DFT results

We ran HSE06 hybrid DFT on a Ge dangling bond with mixed back-bonding (two O, one Ge) near GeO₂-covered Ge(001), model 2 (1.1 Å into the amorphous GeO2 from interface 1, total charge 0, reaction: Ge-H + H′2 → Ge-H′ + HH′) (remark: one path at one site in one model; not checked against measurements) and found that its IS energy vs. isolated neutral passivated site + H₂(g) is 0.15 eV, its relative energy of the transition structure (zero: neutral passivated defect alone + gaseous H₂) is 2.92 eV and its relative energy of the final state (zero = neutral passivated site alone + H₂ gas) is 0.61 eV.
When a silicon dangling bond back-bonded to three oxygen atoms near the interface of SiO₂ with Si₀.₇₅Ge₀.₂₅(110) coherently strained to Si (4.3 Å into the amorphous SiO2 from interface 2, total charge 0, reaction: Si-H + H′2 → Si-H′ + HH′) is calculated with r2SCAN meta-GGA (remark: one path at one site in one model; the same calculation in HSE06 missed its lab check), the IS energy vs. isolated neutral passivated site + H₂(g) is 0.11 eV, the relative energy of the transition structure (zero: neutral passivated defect alone + gaseous H₂) is 2.62 eV and the relative energy of the final state (zero = neutral passivated site alone + H₂ gas) is 0.21 eV.
We ran RPBE on an undercoordinated O with one Al neighbor near the interface of amorphous Al₂O₃ on monolayer MoS₂ (0.9 Å into the amorphous Al2O3 from interface 2, total charge 0, reaction: O-H + H′2 → O-H′ + HH′) (remark: one path at one site in one model; not checked against measurements) and found that its IS energy vs. isolated neutral passivated site + H₂(g) is 0.52 eV, its relative energy of the transition structure (zero: neutral passivated defect alone + gaseous H₂) is 2.26 eV and its relative energy of the final state (zero = neutral passivated site alone + H₂ gas) is 0.51 eV.
When dangling bond on a silicon atom with two Si and one O nearest neighbors, in the vicinity of the Al₂O₃/Si(001) interface (0.6 Å into the Si from interface 2, the lower (001) face of Si against Al2O3, total charge 0, reaction: Si-H + H′2 → Si-H′ + HH′) is calculated with r2SCAN+rVV10 (remark: one path at one site in one model; the same calculation in HSE06 missed its lab check), the IS energy vs. isolated neutral passivated site + H₂(g) is 0.08 eV, the relative energy of the transition structure (zero: neutral passivated defect alone + gaseous H₂) is 2.04 eV and the relative energy of the final state (zero = neutral passivated site alone + H₂ gas) is 0.07 eV.
We ran HSE06 hybrid DFT on an N dangling bond (backed by three Ga) near the interface of SiO2 on the polar faces of Al0.25Ga0.75N (0.9 Å into the Al0.25Ga0.75N from interface 2, the N face, (000-1), of Al0.25Ga0.75N against SiO2, total charge 0, reaction: N-H + H′2 → N-H′ + HH′) (remark: one path at one site in one model; not checked against measurements) and found that its IS energy vs. isolated neutral passivated site + H₂(g) is 0.02 eV, its relative energy of the transition structure (zero: neutral passivated defect alone + gaseous H₂) is 2.54 eV and its relative energy of the final state (zero = neutral passivated site alone + H₂ gas) is 0.02 eV.
We ran HSE06+D3(BJ) on a •O=Hf2 center near the interface of a-HfO₂ with single-layer WS₂ (1.2 Å into the amorphous HfO2 from interface 1, total charge 0, reaction: O-H + H′2 → O-H′ + HH′) (remark: one path at one site in one model; not checked against measurements) and found that its IS energy vs. isolated neutral passivated site + H₂(g) is 0.05 eV, its relative energy of the transition structure (zero: neutral passivated defect alone + gaseous H₂) is 1.34 eV and its relative energy of the final state (zero = neutral passivated site alone + H₂ gas) is 0.05 eV.
When an undercoordinated O with one Al neighbor near the interface of amorphous Al₂O₃ on monolayer WSe₂ (1.1 Å into the amorphous Al2O3 from interface 2, total charge 0, reaction: O-H + H′2 → O-H′ + HH′) is calculated with RPBE (remark: one path at one site in one model; not checked against measurements), the IS energy vs. isolated neutral passivated site + H₂(g) is 0.47 eV, the relative energy of the transition structure (zero: neutral passivated defect alone + gaseous H₂) is 2.29 eV and the relative energy of the final state (zero = neutral passivated site alone + H₂ gas) is 0.47 eV.